Computed values

r²SCAN predicts that V3CN2 (P63/mmc, no. 194) has a bulk modulus K of 331 GPa.

r2SCAN+U gives Cu4FeGa3Rh2O11 (P3m1, no. 156) a bulk modulus K of 181 GPa.

r²SCAN gives K2TlBi2F10 (Pmmm, no. 47) a bulk modulus K of 63 GPa.

PBEsol gives Nb4MoAs4 (I4/m) a bulk modulus K of 124 GPa.